DFT results

Crystal, Symmetry, Case, Method, Computed VBM–CBM gap [eV]
W2Au10ZnPd3, Amm2, -, PBEsol, 0.0
ScAuIn(11-20), P-6m2, 11.6 Å film, HSE06, 0.0
InAl3N2As2(11-20), P3m1, 9.1 Å film, HSE06, 0.8
AgBS2, C2/c, -, HSEsol, 2.5
CsInBr3, R-3, -, LDA, 0.6
HfZrCoSi2(100), I-4m2, 7.6 Å film, HSE06, 0.0
AuAg5(10-10), P-62m, 4.3 Å film, GAM, 0.0
Au2Cu3(0001), R-3m, 10.7 Å film, HSE12, 0.0